Simulation summary

| Compound | System | Functional | Remark | Result |
|---|---|---|---|---|
| near-interface oxygen interstitial in a-Al<sub>2</sub>O<sub>3</sub>/ML-MoS<sub>2</sub> | 2.1 Å into the amorphous Al2O3 from interface 1, bonded to 1 Al + 1 O at charge +2, bonded to 2 Al + 1 H at charge -2 | TASK | one site in one model; shallow levels aren't counted; the defect moves or rebonds away from this site | charge state of lowest formation energy for E<sub>F</sub> at the MoS<sub>2</sub> monolayer VBM 0.00 e; thermodynamically stable charge state q at E<sub>F</sub> = E<sub>c</sub> of monolayer MoS<sub>2</sub> -2 e |
| Ruddlesden-Popper Sr5Ti4O13 with 1 Ba for Sr in 2 formula units | stress-free, space group Amm2 | r²SCAN+rVV10 | not checked against measurements; its symmetry isn't settled | relative contribution of O orbitals to the VB edge 0.99; Ti contribution to the conduction band minimum 0.95 |
| transition state of the gas-phase protolysis Ir(CH2CHCHCH2)Cp + HCl → Ir(CH2CHCHCH2)Cl + CpH | singlet path | ωB97X-D3(BJ) | - | r_H–C (forming bond) 1.58 Å; H–C Mayer bond order (forming bond) 0.27 |
| gallium zinc oxide (amorphous, 1 Ga per 1 Zn) | O atom (bonded to 2 Ga and 2 Zn; to 2 Ga and 1 Zn without the defect; 3.90 Å from the defect) at an O vacancy (charge +2; the missing O was bonded to 2 Ga and 1 Zn; nearest metals Zn at 1.8 Å, Ga at 2.0 Å, Ga at 2.4 Å, Ga at 3.0 Å and Zn at 3.2 Å) | HSE06 on r²SCAN geometries | such values missed their lab check; a learned potential made the glass | C_Q(¹⁷O) 2.60 MHz |
| second transition state in the aqueous oxidation of the Ge-Si bond of GeH(SiH3)(OH)-SiH3 (a cluster model of SiGe) by H2O2 with F⁻ | 3 further explicit waters, etchant at 1 mol/L, its parts already together, multistep oxidation; at this point: 2 H transfers | B3LYP-D4/C-PCM | - | internuclear distance of the scissile Ge–Si bond to the leaving group 2.406 Å; magnitude of the imaginary frequency ν‡ 404 1/cm |
| ZrSe<sub>2</sub>(1L)/Ga<sub>2</sub>Se<sub>3</sub>(1L) stack (polar Ga<sub>2</sub>Se<sub>3</sub>, α-In<sub>2</sub>Se<sub>3</sub> prototype) | 1×1 on 1×1 cells, the polar layer strained to fit, the polar layer's dipole away from ZrSe2, which lies on its sixfold side | rev-vdW-DF2 | not checked against measurements | V(top vacuum) − V(bottom vacuum) -1.118 V |
| *Ta(CH<sub>3</sub>O)<sub>4</sub>(NH<sub>2</sub>) → *Ta(CH<sub>3</sub>OH)(CH<sub>3</sub>O)<sub>3</sub>(NH) on ε-TaN(10-11) (N-terminated) | - | harmonic transition-state theory on optB88-vdW//rev-vdW-DF2 | the same calculation in rev-vdW-DF2 missed its lab check on barriers; a bond is so stretched that an adsorbate may be little more than its pieces | log10 k<sub>f</sub>(200 °C) in s⁻¹ -0.1; log10 k<sub>f</sub>(300 °C) in s⁻¹ 2.1; log10 k<sub>f</sub>(400 °C) in s⁻¹ 3.6 |
| clean C54 TiSi<sub>2</sub>(001) surface | Cl atom (bonded to Ti of the surface; one of 3 alike) of reacted WCl6 (split into Cl3W (on Si and Ti) and 3 × Cl (on Ti)), coverage 0.64 per nm² | r²SCAN on r²SCAN+rVV10 geometries | the thin slab distorts; the surface is metastable, as it has a lower form; other products may be lower | Bader atomic charge q(Cl) in the electronic ground state -0.61 e; Cl Bader charge (core-hole state, incl. hole charge) 0.00 e; gain in QTAIM electron population of the adsorbate due to the core hole (exaggerates the charge transfer) 0.51; spread of initial-state Cl 2p3/2 binding-energy shifts over like sites (maximum minus minimum) 0.07 eV |
| the reaction NiCl2* + Si* → NiCl* + SiCl* on Ni-terminated δ-Ni2Si(100) (axes b < a < c) precovered with 13.4 Si per nm² | 1.05 nm² cell | rev-vdW-DF2 | this method missed its lab check on clean surfaces' barriers; the surface itself rearranges; it may split as it lands; the barrier may be too low, as DFT didn't follow the whole path | activation energy relative to the separately adsorbed reactants 0.27 eV |
| amorphous Si<sub>3</sub>N<sub>4</sub> at surface coverages of 4.3 nm⁻² for NH<sub>2</sub> and 4.3 nm⁻² for NH | band of the antisymmetric N-H stretch of hydrogen-bonded NH2 bonded to Si (one mode per cell) at the reacting site after the step N-H* + HfCl4 → N-HfCl3* + HCl, 1.2 nm² cell | PBEsol | such values missed their lab check in r2SCAN+rVV10; one small patch, and a learned potential made the glass; the product may have lower forms | wave number (harmonic) 3481 1/cm |
| (101)-oriented alpha-cristobalite SiO<sub>2</sub> with 4.9 Q3 Si-OH surface sites per nm² | band of the O-H stretch of weakly hydrogen-bonded OH bonded to Si (one mode per cell) at the reacting site before the step O-Ru(C5H5)* + H2O + H2O → O-Ru(OH)* + CpH + H2O (earlier: RuCp2 binds at O-H and loses Cp as CpH), 1.6 nm² cell | rev-vdW-DF2 | such values missed their lab check in r2SCAN+rVV10 | wave number (harmonic) 3525 1/cm |
| bare InP(110) | etch step *In + *PH2 + HF(g) → *In-F + PH3(g) (HF turning PH2 into PH3; once the site has reacted with 2 HF), 1.47 nm² cell | r²SCAN+rVV10 | not checked against measurements; other bonds change too | ΔE on going from isolated reactants to isolated products at the preferred site among those tested -0.16 eV |
| polar orthorhombic (Pca21) ZrO<sub>2</sub> with Sn on 6.25% of the cation sites | (001) film at -2% biaxial strain, one quasi-random Zr30Sn2O64 cell | r²SCAN+rVV10 | - | mean Bader net atomic charge on tin 2.62 e; mean Bader net atomic charge on zirconium 2.69 e; mean Bader net atomic charge on oxygen -1.34 e |
| zinc-blende GaAs | C atom occupying an As lattice site paired with a vacant Ga site (C<sub>As</sub>–Va<sub>Ga</sub>), net spin 0 μB at charge 0 and 1 μB at charge -1, in a metastable form at charge -1 | DD-r²SCAN | the same atoms are lower as another defect; the pair isn't bound at some charges; such barriers missed their lab check, and real ones can be far lower | classical barrier to electron trapping by the defect in charge state 0, from configuration-coordinate curves 0.03 eV; Marcus activation energy for electron capture by the defect in charge state 0 0.02 eV |
| reaction Ru(MeCp)2* → Ru(cyclo[C(CH2)CHCHCHCH])(MeCp)* + H* on Ru(0001) precovered with 1.3 (MeCp) per nm² | 1.59 nm² cell | optB88-vdW//rev-vdW-DF2 | the same calculation in rev-vdW-DF2 missed its lab check on clean surfaces' barriers; any barrier to entering the layer is left out | transition-state energy relative to the gas-phase reactant -0.28 eV |
| reaction Cu(hfac)(cod)* → Cu(cod)* + hfac* on Al-terminated θ-CuAl2(001) precovered with 3.8 CH3 per nm² | 1.83 nm² cell, cod: 1,5-cyclooctadiene, hfac: hexafluoroacetylacetonate | rev-vdW-DF2 | the surface itself rearranges; the search may have missed a lower arrangement of the layer | d<sub>TS</sub>(Cu-O), breaking bond 2.94 Å; ν‡ (magnitude of the imaginary frequency, fixed slab) 20 1/cm; net charge on the adsorbate at the saddle point (Bader partitioning) -2.73 e; ZPVE correction to the forward barrier height -0.01 eV |